r2SCAN+rVV10 predicts that RuAl(110) bonded to BeO(10−10) (remark: this method failed a lab check: a work of adhesion's change between two substrates) has an interfacial work of separation of 0.93 J/m^2, a W_adh (upper limit 2 × metal surface energy) of 0.93 J/m^2 and an equilibrium contact angle of 131 °.